{"compound": "La2RhCuAu", "space_group": "P21/m", "method": "r²SCAN", "shortest Rh–Cu bond length [Å]": 2.56, "shortest Cu–Au bond length [Å]": 2.68, "shortest La–Rh bond length [Å]": 2.84}